crystal, system, method, remark, thermochemical threshold at 0 K [eV]
dissociative attachment process e + GaOI → O + GaI⁻ in the gas phase, -, PBE0-D3(BJ)//ωB97X-D3(BJ), not checked against measurements, 2.52
"dissociative electron ionisation of an isolated PCl₂(NCO) molecule giving neutral PCl(NCO), Cl⁺ and 2 outgoing electrons", -, CCSD(T)//ωB97X-D3(BJ), not checked against measurements, 16.15
gas-phase DEA pathway of AlF(OH)₂ with AlF(OH)⁻ as the ionic fragment and OH as the neutral fragment, -, ωB97M-V//ωB97X-D3(BJ), not checked against measurements, 3.77
gas-phase DEA process e⁻ + Si(NSi₂H₆) → Si + NSi₂H₆⁻, -, PBE0-D3(BJ)//ωB97X-D3(BJ), not checked against measurements, 1.59
gas-phase DEA pathway of NH₂OH with NH₂⁻ as the ionic fragment and OH as the neutral fragment, parent molecule: hydroxylamine, B2GP-PLYP-D3(BJ)//ωB97X-D3(BJ), not checked against measurements, 1.88
gas-phase dissociative ionization e⁻ + RuCp(CO)2 → RuCp(CO)⁺ + CO + 2 e⁻, -, r2SCAN-D4//ωB97X-D3(BJ), not checked against measurements, 9.19
gas-phase dissociative electron attachment e⁻ + TeMe(NCO) → Te(NCO) + CH3⁻, -, CCSD(T)//ωB97X-D3(BJ), not checked against measurements, 2.18
gas-phase ion-pair dissociation e⁻ + PtO₃ → PtO₂⁺ + O⁻ + e⁻, -, r2SCAN-D4//ωB97X-D3(BJ), not checked against measurements; the double hybrid and the other functionals disagree, 13.11
gas-phase ion-pair formation e⁻ + Hf(NH2)(NMe2)3 → Hf(NMe2)3⁺ + NH2⁻ + e⁻, -, ωB97M-V//ωB97X-D3(BJ), not checked against measurements, 9.25
the gas-phase ion-pair formation e⁻ + C2H6 → CH3⁺ + CH3⁻ + e⁻, parent molecule: ethane, B2GP-PLYP-D3(BJ)//ωB97X-D3(BJ), not checked against measurements, 13.53
dissociative electron attachment to gas-phase ZrCl₂Br yielding Cl⁻ and ZrClBr, -, B2GP-PLYP-D3(BJ)//ωB97X-D3(BJ), not checked against measurements, 1.77
reaction Pt(PF₃)(g) + e⁻ → Pt⁻(g) + PF₃(g), -, PBE0-D3(BJ)//ωB97X-D3(BJ), "not checked against measurements; includes a large, rough spin-orbit shift", 1.00
gas-phase dissociative electron attachment e⁻ + InEt → In + C2H5⁻, -, ωB97M-V//ωB97X-D3(BJ), not checked against measurements, 2.17
gas-phase dissociative ionization e⁻ + In(allyl)2 → In(allyl)⁺ + allyl + 2 e⁻, -, r2SCAN-D4//ωB97X-D3(BJ), not checked against measurements, 7.09
gas-phase dissociative electron attachment e⁻ + AlH2(OiPr) → AlH2⁻ + OiPr, -, PBE0-D3(BJ)//ωB97X-D3(BJ), not checked against measurements, 3.73
the gas-phase ion-pair formation e⁻ + IrCl2(NH2) → IrCl2⁻ + NH2⁺ + e⁻, -, B2GP-PLYP-D3(BJ)//ωB97X-D3(BJ), not checked against measurements, 10.88